We ran PBE0 on monoclinic Ba2CN2BrI [#8] (at 3 gigapascals) and found that its computed band gap is 5.7 eV.
We ran HSE06 on Au2HgSiS3Te [Cm] (+2.25% biaxial strain in the (001) plane) and found that its computed band gap is 1.0 eV.
We ran HSE06 on TaRh2 [Cmcm] (-3.6% biaxial strain in the (010) plane) and found that its computed band gap is 0.0 eV.
When tetragonal Ca2RuZnO6 [#87] (at the lattice parameters of Sr2RuZnO6) is calculated with PBEsol+DMFT, the computed band gap is 0.0 eV.
We ran GGA-PBEsol on GeSi3 [R-3] (+1% biaxial strain in the (0001) plane, other dimensions held) and found that its computed band gap is 0.0 eV.
We ran DD-r2SCANH+SOC on Rb2HfBrI5 [I4mm] (on the lattice of Cs2HfBrI5) and found that its computed band gap is 4.0 eV.
We ran LMBJ on In3P2As [Pmn21] and found that its computed band gap is 1.0 eV.
When tetragonal Zr2AgGa [#123] is calculated with r2SCAN+rVV10, the computed band gap is 0.0 eV.
When LuMgPO [R-3m] is calculated with PBEsol+D3(BJ), the computed band gap is 1.7 eV.
We ran vdW-DF3-opt2 on tetragonal Y2AsN [#123] (at 5 gigapascals) and found that its computed band gap is 0.0 eV.
We ran HSE06 on orthorhombic AlNbO4 (aluminum orthoniobate) [#65] (+1.5% [100] uniaxial strain) and found that its computed band gap is 3.0 eV.
We ran DD-r2SCANH on trigonal TeAsBr [#156] (at the lattice parameters of TeAsCl) and found that its computed band gap is 1.3 eV.
When CdTe (F-43m) is measured, the band gap is 1.5 eV (sphalerite, at Γ). We ran HSE06 on zinc-blende cadmium(II) telluride and found that its computed band gap is 1.5 eV.
We ran HSE06 on ScTaGa [P4/nmm] and found that its computed band gap is 0.0 eV.
We ran rMS-RPBEl on orthorhombic Sc2HfN3 [#71] and found that its computed band gap is 0.0 eV.
When SrLi2GeS2Se2 [C2] (+1% biaxial strain in the (001) plane) is calculated with RS-DDH, the computed band gap is 3.0 eV.
When tetragonal ordered K0.5Na0.5CsSe [#99] is calculated with LDA, the computed band gap is 1.2 eV.
We ran r2SCANh on CaAgSb [P63mc] and found that its computed band gap is 0.8 eV.
We ran WC on cubic Zn6TiO8 [#225] (-1.5% [111] uniaxial strain) and found that its computed band gap is 1.6 eV.
When monoclinic Mg2Nb2O7 [#12] is calculated with CAM-B3LYP, the computed band gap is 8.2 eV.
When tetragonal Ba2GeO4 (dibarium germanate) [#139] is calculated with sX-LDA, the computed band gap is 4.0 eV.
When rhombohedral Fe2Ni2Tl [#166] is calculated with optB86b-vdW, the computed band gap is 0.0 eV.
We ran rVV10 on monoclinic TiZr2S2Se4 [#12] (ε_biax = +2.25% in the (010) plane, all other strains zero) and found that its computed band gap is 0.2 eV.
When LiSO3F [C2/m] is calculated with DD-RSH-CAM, the computed band gap is 12.1 eV.